First-principles data

formula	space group	system	method	remark	result
alpha-Si3N4	-	Ga replacing Si (Ga_Si), on the 6c site with 4 N neighbours at a mean 1.73 Å	r2SCAN with HSE06 band edges + a polaron self-interaction correction	this method missed its lab check on levels	zero phonon line (electron capture at charge 0) 4.99 eV; relaxation energy (electron capture at charge 0) 0.74 eV; mean phonon energy (electron capture at charge 0) 89 meV; lower bound on the Huang Rhys factor (electron capture at charge 0) 8.3; classical barrier to nonradiative capture (electron capture at charge 0) 6.09 eV; emission width at 300 K (electron capture at charge 0) 0.62 eV
alpha-CaF2	-	Si replacing Ca (Si_Ca)	HSE	-	zero phonon line (hole capture at charge -1) 7.89 eV; relaxation energy (hole capture at charge -1) 2.47 eV; mean phonon energy (hole capture at charge -1) 38 meV; lower bound on the Huang Rhys factor (hole capture at charge -1) 65.9; classical barrier to nonradiative capture (hole capture at charge -1) 2.96 eV; emission peak if radiative (hole capture at charge -1) 5.41 eV
4H-SiC	P63mc	interstitial Co	DD-RSH-CAM	a lower state may be missing; this method missed its lab check on levels	zero phonon line (electron capture at charge +2) 2.70 eV; relaxation energy (electron capture at charge +2) 0.42 eV; mean phonon energy (electron capture at charge +2) 91 meV; lower bound on the Huang Rhys factor (electron capture at charge +2) 4.6; classical barrier to nonradiative capture (electron capture at charge +2) 3.06 eV; emission peak if radiative (electron capture at charge +2) 2.27 eV
InAl7N8	Cm	interstitial Si, an ordered alloy	HSE	a lower state may be missing; not converged with the cell's size; this method missed its lab check on levels	zero phonon line (hole capture at charge -1) 3.49 eV; relaxation energy (hole capture at charge -1) 0.34 eV; mean phonon energy (hole capture at charge -1) 144 meV; classical barrier to nonradiative capture (hole capture at charge -1) 7.36 eV; emission peak if radiative (hole capture at charge -1) 3.16 eV; emission width at 300 K (hole capture at charge -1) 0.52 eV
anatase (TiO2)	-	Na replacing Ti (Na_Ti)	DD-RSH-CAM	-	zero phonon line (electron capture at charge -2) 2.61 eV; relaxation energy (electron capture at charge -2) 1.82 eV; mean phonon energy (electron capture at charge -2) 56 meV; lower bound on the Huang Rhys factor (electron capture at charge -2) 32.5; classical barrier to nonradiative capture (electron capture at charge -2) 0.08 eV
B-Ta2O5	C2/c, no. 15	Pt replacing Ta (Pt_Ta)	HSE	-	zero phonon line (electron capture at charge 0) 3.32 eV; relaxation energy (electron capture at charge 0) 1.34 eV; mean phonon energy (electron capture at charge 0) 57 meV; lower bound on the Huang Rhys factor (electron capture at charge 0) 23.6; classical barrier to nonradiative capture (electron capture at charge 0) 0.73 eV; emission peak if radiative (electron capture at charge 0) 1.98 eV
cubic copper oxide (Cu2O)	Pn-3m, no. 224	C replacing O (C_O)	r2SCAN with HSE06 band edges	-	zero phonon line (hole capture at charge -1) 1.27 eV; relaxation energy (hole capture at charge -1) 0.08 eV; emission width at 300 K (hole capture at charge -1) 0.15 eV
tetragonal zirconium oxide (ZrO2)	P42/nmc, no. 137	Mn replacing Zr (Mn_Zr)	DD-RSH-CAM	this method missed its lab check on levels	zero phonon line (electron capture at charge -1) 3.92 eV; relaxation energy (electron capture at charge -1) 2.06 eV; mean phonon energy (electron capture at charge -1) 64 meV; lower bound on the Huang Rhys factor (electron capture at charge -1) 32.3; classical barrier to nonradiative capture (electron capture at charge -1) 0.42 eV; emission peak if radiative (electron capture at charge -1) 1.86 eV
cubic magnesium oxide (MgO)	Fm-3m, no. 225	Au interstitial (Au_i)	r2SCAN with HSE06 band edges	a lower state may be missing; a charge may not be stable	zero phonon line (hole capture at charge 0) 5.18 eV; relaxation energy (hole capture at charge 0) 1.59 eV; mean phonon energy (hole capture at charge 0) 53 meV; classical barrier to nonradiative capture (hole capture at charge 0) 2.03 eV; emission width at 300 K (hole capture at charge 0) 0.78 eV
rhombohedral zinc indium gallium oxide (ZnInGaO4)	R3m, no. 160	Sr replacing Ga (Sr_Ga)	r2SCAN with HSE06 band edges + a polaron self-interaction correction	this method missed its lab check on levels	zero phonon line (electron capture at charge 0) 2.00 eV; relaxation energy (electron capture at charge 0) 0.82 eV; mean phonon energy (electron capture at charge 0) 46 meV; lower bound on the Huang Rhys factor (electron capture at charge 0) 18.0; classical barrier to nonradiative capture (electron capture at charge 0) 0.42 eV; emission width at 300 K (electron capture at charge 0) 0.54 eV
bixbyite Sc2O3	-	B replacing O (B_O)	HSE	an unsure finite-size correction; a charge may not be stable	zero phonon line (hole capture at charge +4) 2.96 eV; relaxation energy (hole capture at charge +4) 1.11 eV; mean phonon energy (hole capture at charge +4) 59 meV; lower bound on the Huang Rhys factor (hole capture at charge +4) 18.8; classical barrier to nonradiative capture (hole capture at charge +4) 0.76 eV; emission peak if radiative (hole capture at charge +4) 1.84 eV
2H-WS2	P63/mmc, no. 194	Ge replacing S (Ge_S)	DD-RSH-CAM	-	zero phonon line (hole capture at charge -2) 1.02 eV; relaxation energy (hole capture at charge -2) 0.09 eV; mean phonon energy (hole capture at charge -2) 22 meV; lower bound on the Huang Rhys factor (hole capture at charge -2) 4.0; classical barrier to nonradiative capture (hole capture at charge -2) 2.49 eV; emission peak if radiative (hole capture at charge -2) 0.94 eV
zinc-blende InP	F-43m	interstitial Mo	r2SCAN+rVV10 with HSE06 band edges	a lower state may be missing	zero phonon line (electron capture at charge +2) 0.86 eV; relaxation energy (electron capture at charge +2) 0.22 eV; mean phonon energy (electron capture at charge +2) 30 meV; lower bound on the Huang Rhys factor (electron capture at charge +2) 7.3; classical barrier to nonradiative capture (electron capture at charge +2) 0.46 eV; emission width at 300 K (electron capture at charge +2) 0.26 eV
tetragonal HfO2	-	Cr replacing Hf (Cr_Hf)	HSE	this method missed its lab check on levels	zero phonon line (electron capture at charge 0) 4.14 eV; relaxation energy (electron capture at charge 0) 2.16 eV; mean phonon energy (electron capture at charge 0) 63 meV; classical barrier to nonradiative capture (electron capture at charge 0) 0.45 eV; emission peak if radiative (electron capture at charge 0) 1.98 eV; emission width at 300 K (electron capture at charge 0) 0.95 eV
2H-MoS2	P63/mmc, no. 194	Re replacing Mo (Re_Mo)	r2SCAN+rVV10 with HSE06 band edges	-	zero phonon line (hole capture at charge 0) 1.08 eV; relaxation energy (hole capture at charge 0) 0.19 eV; mean phonon energy (hole capture at charge 0) 24 meV; lower bound on the Huang Rhys factor (hole capture at charge 0) 7.9; classical barrier to nonradiative capture (hole capture at charge 0) 1.07 eV; emission width at 300 K (hole capture at charge 0) 0.24 eV
cubic SrTiO3	Pm-3m	N on O's site	r2SCAN with HSE06 band edges	this method missed its lab check on levels	zero phonon line (electron capture at charge 0) 1.91 eV; relaxation energy (electron capture at charge 0) 1.06 eV; mean phonon energy (electron capture at charge 0) 62 meV; lower bound on the Huang Rhys factor (electron capture at charge 0) 17.0; classical barrier to nonradiative capture (electron capture at charge 0) 0.17 eV; emission width at 300 K (electron capture at charge 0) 0.66 eV
zinc-blende AlAs	F-43m	interstitial Zn	DD-RSH-CAM	a lower state may be missing; a charge may not be stable; this method missed its lab check on levels	zero phonon line (hole capture at charge +1) 1.44 eV; relaxation energy (hole capture at charge +1) 0.60 eV; emission peak if radiative (hole capture at charge +1) 0.85 eV; emission width at 300 K (hole capture at charge +1) 0.42 eV
tetragonal GeSi3	P-4m2, no. 115	Ir replacing Ge (Ir_Ge), an ordered alloy	DD-RSH-CAM	this method missed its lab check on levels	zero phonon line (electron capture at charge +1) 0.45 eV; relaxation energy (electron capture at charge +1) 0.12 eV; mean phonon energy (electron capture at charge +1) 31 meV; lower bound on the Huang Rhys factor (electron capture at charge +1) 3.8; classical barrier to nonradiative capture (electron capture at charge +1) 0.23 eV; emission peak if radiative (electron capture at charge +1) 0.33 eV
ScAl7N8	Cm	interstitial Ni, an ordered alloy	r2SCAN with HSE06 band edges	a lower state may be missing	zero phonon line (hole capture at charge 0) 2.92 eV; relaxation energy (hole capture at charge 0) 0.67 eV; mean phonon energy (hole capture at charge 0) 76 meV; lower bound on the Huang Rhys factor (hole capture at charge 0) 8.8; classical barrier to nonradiative capture (hole capture at charge 0) 1.89 eV; emission width at 300 K (hole capture at charge 0) 0.56 eV
1T-HfS2	P-3m1	interstitial Mo	HSE	a lower state may be missing; a less sure level; this method missed its lab check on levels	zero phonon line (electron capture at charge +3) 1.01 eV; relaxation energy (electron capture at charge +3) 0.41 eV; mean phonon energy (electron capture at charge +3) 21 meV; lower bound on the Huang Rhys factor (electron capture at charge +3) 19.2; classical barrier to nonradiative capture (electron capture at charge +3) 0.22 eV; emission peak if radiative (electron capture at charge +3) 0.60 eV
wurtzite BeO	-	Ni replacing Be (Ni_Be)	r2SCAN with HSE06 band edges	this method missed its lab check on levels	zero phonon line (hole capture at charge -1) 5.73 eV; relaxation energy (hole capture at charge -1) 1.06 eV; mean phonon energy (hole capture at charge -1) 106 meV; lower bound on the Huang Rhys factor (hole capture at charge -1) 10.0; classical barrier to nonradiative capture (hole capture at charge -1) 5.13 eV; emission width at 300 K (hole capture at charge -1) 0.80 eV
zinc-blende GeSi	-	Cd replacing Ge (Cd_Ge)	r2SCAN with HSE06 band edges	a charge may not be stable	zero phonon line (electron capture at charge 0) 0.69 eV
Zn2SnO4	P4122	Sr on Sn's site	HSE	a charge may not be stable	zero phonon line (electron capture at charge -1) 1.93 eV; relaxation energy (electron capture at charge -1) 1.10 eV; mean phonon energy (electron capture at charge -1) 48 meV; lower bound on the Huang Rhys factor (electron capture at charge -1) 23.2; classical barrier to nonradiative capture (electron capture at charge -1) 0.15 eV; emission peak if radiative (electron capture at charge -1) 0.82 eV
cubic BAs	F-43m, no. 216	Mo interstitial (Mo_i)	r2SCAN with HSE06 band edges	a lower state may be missing	zero phonon line (electron capture at charge +1) 1.26 eV; relaxation energy (electron capture at charge +1) 0.11 eV; mean phonon energy (electron capture at charge +1) 46 meV; lower bound on the Huang Rhys factor (electron capture at charge +1) 2.4; classical barrier to nonradiative capture (electron capture at charge +1) 2.98 eV; emission width at 300 K (electron capture at charge +1) 0.20 eV